rev-vdW-DF2 gives B_Si in NiSi(010) (Ni/Si-terminated, site depth 1.6 Å) (shortest axis b, longest axis c) a height of the boron atom over the uppermost atoms of the pristine surface of -1.71 Å, an off-center displacement of B of 0.17 Å, a closest boron–nickel contact distance of 2.03 Å, a closest boron–silicon contact distance of 2.38 Å, a net Bader charge of B of -0.11 e and a maximum atomic displacement d<sub>max</sub> in the host of 0.45 Å. rev-vdW-DF2 gives B occupying a single Ru vacancy in CsCl-type RuSi, 2.2 Å below the mixed Ru–Si termination of the (110) surface (optimized geometry has B off its nominal site) a height of the boron atom over the uppermost atoms of the pristine surface of -1.29 Å, an off-center displacement of B of 1.32 Å, a closest boron–ruthenium contact distance of 2.07 Å, a closest boron–silicon contact distance of 2.21 Å, a net Bader charge of B of -0.08 e and a maximum atomic displacement d<sub>max</sub> in the host of 0.85 Å. rev-vdW-DF2 predicts that B substituting for one Si atom at a depth of 5.1 Å in Si-terminated PtSi(011) (shortest axis b, longest axis c) has a height of the boron atom over the uppermost atoms of the pristine surface of -4.98 Å, an off-center displacement of B of 0.12 Å, a closest boron–platinum contact distance of 2.19 Å, a net Bader charge of B of 0.35 e and a maximum atomic displacement d<sub>max</sub> in the host of 0.28 Å. rev-vdW-DF2 predicts that subsurface boron occupying an interstitial position in Mo(110) (energetically most favourable site up to 2.15 Å into the slab, at 1.8 B atoms per square nanometre) has a height of the boron atom over the uppermost atoms of the pristine surface of -0.73 Å, a closest boron–molybdenum contact distance of 2.01 Å and a net Bader charge of B of -0.83 e. rev-vdW-DF2 gives B in place of one Ni atom 1.7 Å below the ferromagnetic Ni(100) surface a height of the boron atom over the uppermost atoms of the pristine surface of -1.83 Å, an off-center displacement of B of 0.54 Å, a closest boron–nickel contact distance of 2.06 Å, a net Bader charge of B of -0.01 e, a change in the slab's magnetic moment of -2.7 μB and a maximum atomic displacement d<sub>max</sub> in the host of 0.58 Å. rev-vdW-DF2 gives B in place of one N atom 4.8 Å below the N-terminated ε-TaN(10-11) surface a height of the boron atom over the uppermost atoms of the pristine surface of -4.76 Å, an off-center displacement of B of 0.05 Å, a closest boron–tantalum contact distance of 2.13 Å, a net Bader charge of B of -1.29 e and a maximum atomic displacement d<sub>max</sub> in the host of 0.07 Å. rev-vdW-DF2 gives the transition state for diffusion of B into the Al-terminated θ-CuAl2(001) surface (1.4 B atoms per nm², between the lowest-energy site up to 2.15 Å below the surface and the lowest-energy site 2.15–4.3 Å below it) a height of the boron atom over the uppermost atoms of the pristine surface of -1.83 Å, a closest boron–aluminum contact distance of 2.11 Å, a closest boron–copper contact distance of 2.30 Å and a net Bader charge of B of -2.14 e. rev-vdW-DF2 predicts that B in place of one Si atom 2.7 Å below the Si-terminated hexagonal MoSi2(10-11) surface has a height of the boron atom over the uppermost atoms of the pristine surface of -2.71 Å, an off-center displacement of B of 0.03 Å, a closest boron–silicon contact distance of 2.36 Å, a closest boron–molybdenum contact distance of 2.46 Å, a net Bader charge of B of -0.56 e and a maximum atomic displacement d<sub>max</sub> in the host of 0.23 Å. rev-vdW-DF2 predicts that B substituting for one Ru atom at a depth of 0.7 Å in Ru(10-10) has a height of the boron atom over the uppermost atoms of the pristine surface of -0.98 Å, an off-center displacement of B of 0.60 Å, a closest boron–ruthenium contact distance of 2.20 Å, a net Bader charge of B of -0.13 e and a maximum atomic displacement d<sub>max</sub> in the host of 0.13 Å. rev-vdW-DF2 predicts that B substituting for one Al atom at a depth of 5.3 Å in Al-terminated Al<sub>3</sub>Ta(110) has a height of the boron atom over the uppermost atoms of the pristine surface of -5.43 Å, an off-center displacement of B of 0.09 Å, a closest boron–aluminum contact distance of 2.59 Å, a closest boron–tantalum contact distance of 2.78 Å, a net Bader charge of B of -1.17 e and a maximum atomic displacement d<sub>max</sub> in the host of 0.21 Å. rev-vdW-DF2 predicts that substitutional B at the Co site 0.9 Å below the Co/Si-terminated CoSi(100) surface (optimized geometry has B off its nominal site) has a height of the boron atom over the uppermost atoms of the pristine surface of 0.31 Å, an off-center displacement of B of 1.40 Å, a closest boron–cobalt contact distance of 1.94 Å, a closest boron–silicon contact distance of 2.09 Å, a net Bader charge of B of -0.64 e and a maximum atomic displacement d<sub>max</sub> in the host of 0.23 Å. rev-vdW-DF2 predicts that B in place of one Cu atom 3.7 Å below the Cu(110) surface (remark: a whole plane shifted sideways, so it may depend on the slab's size) has a height of the boron atom over the uppermost atoms of the pristine surface of -4.17 Å, an off-center displacement of B of 0.51 Å, a closest boron–copper contact distance of 2.16 Å, a net Bader charge of B of -0.25 e and a maximum atomic displacement d<sub>max</sub> in the host of 0.50 Å. rev-vdW-DF2 gives subsurface B_i beneath Al/Ni-terminated NiAl(110) (B in its lowest-energy position at 2.15–4.3 Å depth, 1.4 atoms nm⁻²) (remark: a whole plane shifted sideways, so it may depend on the slab's size) a height of the boron atom over the uppermost atoms of the pristine surface of -2.56 Å, a closest boron–nickel contact distance of 1.91 Å, a closest boron–aluminum contact distance of 2.06 Å and a net Bader charge of B of -1.43 e. rev-vdW-DF2 predicts that substitutional B on the Rh site 3.3 Å below the Si-terminated (011) surface of MnP-type RhSi (B relaxes to an off-site position, axes chosen so that b < a < c) has a height of the boron atom over the uppermost atoms of the pristine surface of -2.60 Å, an off-center displacement of B of 1.50 Å, a closest boron–silicon contact distance of 2.08 Å, a closest boron–rhodium contact distance of 2.09 Å, a net Bader charge of B of -0.75 e and a maximum atomic displacement d<sub>max</sub> in the host of 0.29 Å. rev-vdW-DF2 gives B substituting for one Ir atom 0.7 Å beneath the stepped Ir(211) surface (optimized geometry has B off its nominal site) a height of the boron atom over the uppermost atoms of the pristine surface of -1.52 Å, an off-center displacement of B of 1.09 Å, a closest boron–iridium contact distance of 2.08 Å, a net Bader charge of B of 0.34 e and a maximum atomic displacement d<sub>max</sub> in the host of 0.11 Å. rev-vdW-DF2 gives B_Ti in C49-TiSi<sub>2</sub>(021) (Si termination, site depth 1.3 Å) (axes a < c < b, B relaxes off the site) (remark: the real surface would probably be partly covered by its own adatoms; a host atom moved far off its site; metastable, as a structure with a displaced host atom lies lower) a height of the boron atom over the uppermost atoms of the pristine surface of -0.19 Å, an off-center displacement of B of 1.50 Å, a closest boron–silicon contact distance of 1.97 Å, a closest boron–titanium contact distance of 2.38 Å, a net Bader charge of B of -1.44 e and a maximum atomic displacement d<sub>max</sub> in the host of 1.43 Å.